| crystal | space group | method | ion-clamped dielectric constant within the independent-particle approximation (IPA) | polarization-dependent absorption edge shift [eV] | maximum theoretical power conversion efficiency (PCE) of a solar absorber layer 500 nm thick [%] | abs. coeff. (589 nm) [per μm] | experiment |
|---|---|---|---|---|---|---|---|
| ZnO | - | r2SCAN+rVV10 with independent particles and HSE06's gap | 3.79 | 0.10 | 11.1 | 0.00 | electronic permittivity 3.7 (optical frequencies) |
| monoclinic K$_{2}$ZrSe$_{3}$ | C2/m | r2SCAN with independent particles and HSE06's gap | 4.35 | 1.08 | 15.1 | 0.00 | - |